When CrVO2ClF [I4/m, no. 87] is calculated with r2SCAN+U, the crystal density is 3.70 g/cm³ and the energy above the convex hull of competing phases is 43 meV per atom.
We ran DFT-r2SCAN on TiTa2O6 [P42/mnm] and found that its crystal density is 8.06 g/cm³, its energy above the convex hull of competing phases is 24 meV per atom and its cohesive energy is 7.23 eV per atom.
We ran r2SCAN+rVV10 on Na8CaPdSc4O12 [P-1, no. 2] and found that its crystal density is 3.62 g/cm³, its energy above the convex hull of competing phases is 22 meV per atom and its cohesive energy is 5.15 eV per atom.
When SrCaAl2Nb2O10 [Pc, no. 7] is calculated with DFT-r2SCAN, the crystal density is 4.22 g/cm³, the energy above the convex hull of competing phases is 25 meV per atom and the cohesive energy is 6.48 eV per atom.
When Mo2CuAl5 [P-4m2] is calculated with revTPSS, the crystal density is 5.66 g/cm³ and the total density of states (TDOS) at EF is 0.06 per eV per atom.
When ReAlSi [I4mm, no. 107] is calculated with r2SCAN+rVV10, the crystal density is 9.97 g/cm³ and the cohesive energy is 6.03 eV per atom.
When Sc3ZnAl7Ge [I4/mmm, no. 139] is calculated with DFT-r2SCAN, the crystal density is 3.74 g/cm³, the energy above the convex hull of competing phases is 41 meV per atom, the cohesive energy is 3.99 eV per atom and the total density of states (TDOS) at EF is 0.29 per eV per atom.
We ran DFT-r2SCAN on Sc8O7N [Pmmm, no. 47] and found that its crystal density is 4.57 g/cm³, its energy above the convex hull of competing phases is 70 meV per atom, its cohesive energy is 6.59 eV per atom and its total density of states (TDOS) at EF is 0.41 per eV per atom.
When TaOsP [Pnma, no. 62] is calculated with DFT-r2SCAN, the crystal density is 15.70 g/cm³, the energy above the convex hull of competing phases is 63 meV per atom, the cohesive energy is 7.11 eV per atom and the total density of states (TDOS) at EF is 0.21 per eV per atom.
When GaAl3 [Pm-3m, no. 221] is calculated with revTPSS, the crystal density is 3.85 g/cm³ and the total density of states (TDOS) at EF is 0.44 per eV per atom.
We ran DFT-r2SCAN on CoRhAl6 [P31m, no. 157] and found that its crystal density is 4.64 g/cm³, its energy above the convex hull of competing phases is 14 meV per atom, its cohesive energy is 4.49 eV per atom and its total density of states (TDOS) at EF is 0.16 per eV per atom.
When YF3 [P-3c1, no. 165] is calculated with DFT-r2SCAN, the crystal density is 5.28 g/cm³, the energy above the convex hull of competing phases is 27 meV per atom and the cohesive energy is 6.15 eV per atom. As measured, YF3 (Pnma) has a cohesive energy of 6.14 eV per atom (heats of formation). As measured, YF3 (orthorhombic, Pnma) has a density of 5 g/cm³.